{"formula": "SiH2Cl adsorbed on Si-terminated MnP-type RhSi(011) (axes b < a < c) precovered with 4.4 PF3 per nm²", "case": "cell cross-section 1.58 nm^2", "xc": "rev-vdW-DF2", "d_min(Si–Rh), adsorbate Si to surface Rh [Å]": 2.32, "d_min(Cl–Si), adsorbate Cl to surface Si [Å]": 2.38, "longest intra-adsorbate Si-H bond length [Å]": 1.49, "Si–Cl bond length in the adsorbate [Å]": 2.24}